Calculations on rhombohedral AlF<sub>6</sub>Rh [R-3, rhombohedral] with HISS yield a theoretical band gap of 5.69 eV.
With r2SCAN+D3(BJ)-ATM+SOC, we obtain for monoclinic AsLa<sub>4</sub>PSb<sub>2</sub> [P2/m, monoclinic] (-0.5% uniaxial strain along [001]) a theoretical band gap of 0.00 eV.
With HSE06+D3(BJ), we obtain for monoclinic AsTe<sub>2</sub> [C2/m, monoclinic] (on the lattice of SbTe2) a theoretical band gap of 0.42 eV.
With PBEsol, we obtain for orthorhombic Al<sub>2</sub>As<sub>6</sub>GaIn<sub>3</sub> [Pmm2, orthorhombic] (on the lattice of In3GaAl2Sb6) a theoretical band gap of 0.00 eV.
Calculations on orthorhombic Al<sub>3</sub>GaLa<sub>2</sub> [Pmm2, orthorhombic] (on the lattice of La2Al3Si) with HISS yield a theoretical band gap of 0.00 eV.
In the lab, Se3SiTl2 (phase not stated) shows a band gap of 2.1 eV. Calculations on triclinic Se<sub>3</sub>SiTl<sub>2</sub> [P-1, triclinic] with DD-r2SCANH yield a theoretical band gap of 2.56 eV.
Calculations on tetragonal La<sub>2</sub>O<sub>5</sub>Pd<sub>2</sub> [P4<sub>2</sub>/m, tetragonal] (+4.5% shear strain between [001] and [110]) with HSE06 yield a theoretical band gap of 2.86 eV.
With r2SCAN+D3(BJ), we obtain for tetragonal S<sub>2</sub>V<sub>3</sub> [I4/mmm, tetragonal] (at 6 GPa) a theoretical band gap of 0.00 eV.
Calculations on tetragonal AgAuCu<sub>2</sub>Sn<sub>8</sub> [I4/mmm, tetragonal] with PBEsol yield a theoretical band gap of 0.00 eV.
With LDA, we obtain for tetragonal HgMgS<sub>2</sub> [P-4m2, tetragonal] (at 2 GPa) a theoretical band gap of 1.18 eV.
Calculations on monoclinic Cd<sub>2</sub>MgO<sub>3</sub> [Cc, monoclinic] with DD-r2SCANH yield a theoretical band gap of 2.76 eV.
Calculations on trigonal NbNi<sub>2</sub>TiZn<sub>2</sub> [P-3m1, trigonal] (-2% uniaxial strain along [1-100]) with rMS-RPBEl yield a theoretical band gap of 0.00 eV.